Calculations on bismuth replacing zinc (Bi_{Zn}) in ZnMgSe2 (P-4m2) (ordered alloy) with HSE06 yield a d_min(Bi–Se), q = +1 of 2.78 Å, a Bi off-site displacement, q = +1 of 0.01 Å, a d_min(Bi–Se), q = 0 of 2.77 Å, a Bi off-site displacement, q = 0 of 0.69 Å, a d_min(Bi–Se), q = -1 of 2.82 Å and a Bi off-site displacement, q = -1 of 0.88 Å.